pristine C54 TiSi₂(001), surface Ti atom (bonded to 8 Si, and to Cl of the adsorbate; 0.1 Å above the adsorbate-free surface's top heavy atom; one of 3 alike) beside reacted WCl6 (split into Cl3W (on Si and Ti) and 3 × Cl (on Ti)), adsorption density 0.64 nm⁻² | RPBE ΔSCF on r²SCAN+rVV10 geometries (remark: its lab check passed, but had no case like this; the thin slab distorts; the surface is metastable, as it has a lower form; its calibration, in a metal, may not carry over; other products may be lower) | core-level Ti 2p3/2 binding energy (from the Fermi level, calibrated to one measured line) 454.22 eV